Computed values

Crystal  Symmetry  Functional  Result
Sr3Li4Ge2N6  C2/m, no. 12  DFT-HSE06  calculated minimum direct band gap 3.62 eV; calculated band gap with SOC 3.39 eV
AgScZrSe4  Imma  DFT-HSE06  calculated minimum direct band gap 0.91 eV; calculated band gap with SOC 0.82 eV
Mg2NbN3  C2/m  DFT-HSE06  calculated minimum direct band gap 2.17 eV; calculated band gap with SOC 1.77 eV
Rb2Se5  P2_12_12_1, no. 19  DFT-HSE06  calculated minimum direct band gap 1.69 eV; calculated band gap with SOC 1.61 eV
BiCrO4  P21/c  DFT-HSE06  calculated minimum direct band gap 2.10 eV; calculated band gap with SOC 2.11 eV
C4H7InO5  Cmcm, no. 63  DFT-HSE06  calculated minimum direct band gap 6.43 eV; calculated band gap with SOC 6.27 eV
CuFr2AsI6  Fm-3m, no. 225  DFT-HSE06  calculated minimum direct band gap 1.47 eV; calculated band gap with SOC 0.45 eV; calculated smallest same-k valence-to-conduction gap with SOC 1.17 eV
ZnLiBr3  P2_1/m, no. 11  DFT-HSE06  calculated minimum direct band gap 4.74 eV; calculated band gap with SOC 4.62 eV; calculated smallest same-k valence-to-conduction gap with SOC 4.62 eV
Sr2HTeF  I-4m2, no. 119  DFT-HSE06  calculated minimum direct band gap 2.99 eV; calculated band gap with SOC 2.70 eV; calculated smallest same-k valence-to-conduction gap with SOC 2.72 eV
Fe3Cm(BO3)4  R32, no. 155  DFT-HSE06  calculated minimum direct band gap 3.74 eV; calculated band gap with SOC 3.55 eV
ZrIn2Br4Cl2  C2/m, no. 12  DFT-HSE06  calculated minimum direct band gap 3.11 eV; calculated band gap with SOC 2.82 eV
CrMnK3O8  R3m, no. 160  DFT-HSE06  calculated minimum direct band gap 2.10 eV; calculated band gap with SOC 2.05 eV